First-principles data

1. Ti2Co2Pt2ZnAl (P-4m2): r2SCAN meta-GGA asymmetry parameter η of the Co EFG tensor 0.02, EFG Vzz (Pt) 1.65 ×10²¹ V/m², asymmetry parameter η of the Pt EFG tensor 0.10
2. CuNi₂IrO₆ (R3, rhombohedral): r²SCAN+U rms vibrational amplitude of copper along a single axis at T = 298 K 0.067 Å, rms vibrational amplitude of nickel along a single axis at T = 298 K 0.063 Å, rms vibrational amplitude of iridium along a single axis at T = 298 K 0.052 Å, rms vibrational amplitude of oxygen along a single axis at T = 298 K 0.072 Å
3. V3Pd on InGaP2(001): r²SCAN with HSE06 band edges (remark: this method failed its lab check) electron Schottky barrier 0.89 eV, hole Schottky barrier 0.84 eV
4. cubic BAs (F-43m, cubic), Be–C defect pair (Be_B–C_As): HSE06 hybrid DFT binding energy Eb for (Be_B–C_As)⁰ formed from Be_B⁻ + C_As⁻ + 2 h⁺ (positive if bound) 0.46 eV
5. Ca₂Ni₃IrAs₄ (P-4m2, tetragonal): r2SCAN meta-GGA modulus of the iridium nuclear quadrupole coupling e²Qq/h 238 MHz, highest nuclear quadrupole resonance frequency of iridium 119 MHz
6. Sr4Ca5Mg2 (P2/m): r2SCAN meta-GGA partial DOS of Sr 4d states at EF per eV and Sr atom 0.75, partial DOS of Ca 3d states at EF per eV and Ca atom 0.48
7. Ru₃Al₂B₂ (Cmmm, orthorhombic): r2SCAN meta-GGA lowest plasmon frequency 23.90 eV, spectral extent of optical hyperbolicity 0.00 eV
8. Fr₃ZnF₆ (Fm-3m, cubic): r2SCAN meta-GGA EFG Vzz (Zn) 0.00 ×10²¹ V/m²
9. Ti₂CrFeIr₂Al₂ (P-4m2, tetragonal): r2SCAN meta-GGA asymmetry parameter η of the Cr EFG tensor 0.28
10. MnCr₃P₆Te₂O₂₄ (P1, triclinic): r²SCAN+U absolute local spin moment on Mn including SOC 4.02 μB, net spin moment with SOC 7.01 μB per formula unit
11. BaSrLa₂Ir (P4/mmm, tetragonal): r2SCAN meta-GGA EFG Vzz (Ba) 0.17 ×10²¹ V/m², modulus of the barium nuclear quadrupole coupling e²Qq/h 0.958 MHz, highest nuclear quadrupole resonance frequency of barium 0.479 MHz
12. wolframite-type ScTaO₄, substitutional W impurity at the Ta site (W_Ta), Δμ at the growth limit of lowest defect ΔHf: r²SCAN with HSE06 band edges energy of defect formation with the Fermi level at the gap centre -0.75 eV
13. KF5 (P-1): r2SCAN meta-GGA valence-band separation Ev1 − Ev2 0.00 eV
14. CrSb₂ (P-1, triclinic): r2SCAN meta-GGA NN Cr–Sb separation 2.75 Å
15. monoclinic LaTaO₄ (P2₁/c, monoclinic), substitutional Co impurity at the Ta site (Co_Ta): r²SCAN with HSE06 band edges (2−/−) charge transition level above the VBM 2.12 eV, (2−/−) charge transition level below the CBM 2.90 eV, (3−/2−) charge transition level above the VBM 2.89 eV, (3−/2−) charge transition level below the CBM 2.14 eV, (4−/3−) charge transition level above the VBM 4.90 eV, (4−/3−) charge transition level below the CBM 0.13 eV
16. Mg₂SeS (R-3m, rhombohedral), Se self-interstitial (Seᵢ), Δμ at the growth limit of lowest defect ΔHf: r²SCAN with HSE06 band edges (remark: further charges may be stable) energy of defect formation with the Fermi level at the gap centre 2.08 eV